crystal, symmetry, case, theory, remark, result
ScY3O6, #148, "O vacancy hopping, ion charge: -2, path: the easiest", r2SCAN on a learned potential's paths, -, migration energy ΔEm 0.90 eV
SiGe, -, "Zr migration by the interstitial mechanism, ordered zinc-blende, charge 0, unpaired electrons: 2", RPA+ on HSE06's orbitals, The program warned of gap_may_close, 3D migration barrier 2.17 eV
wurtzite ZnO, -, "Be–vacancy pair moving on the Zn sublattice, 2- charge state", HSE06, this method missed its lab check, 3D migration barrier 1.65 eV
bixbyite Y2O3, -, "O vacancy hopping, 2+ charge state", r²SCAN, not checked against measurements, single-hop diffusion barrier at the second-shortest hop distance of 2.93 Å 1.15 eV
zincblende CdTe, #216, "interstitial W (W_i) diffusion, 1+ charge state, unpaired electrons: 3", r²SCAN, "The search reached its limit of time before it had tried every likely hop, so a lower path is likelier than usual; If the spin changes on the way, to 5 unpaired electrons, the barrier in r2SCAN could be as low as 0.75 eV", 3D migration barrier 0.88 eV
polar orthorhombic HfO2, #29, "interstitial Cr (Cr_i) diffusion, neutral charge state, unpaired electrons: 2", HSE06, "If the spin changes on the way, to 4 unpaired electrons, the barrier in r2SCAN could be as low as 1.75 eV; If the spin changes on the way, to 4 unpaired electrons, the barrier in HSE06 could be as low as 1.60 eV", migration barrier Em in the [0 0 1] direction 2.27 eV
zincblende GaP, -, "interstitial C (C_i) diffusion, 2+ charge state", HSE06, -, 3D migration barrier 1.32 eV
SiC, P63mc, "Zn migration by the interstitial mechanism, 4H, charge +2", HSE06, -, energy barrier for migration within the (0 0 1) plane 1.35 eV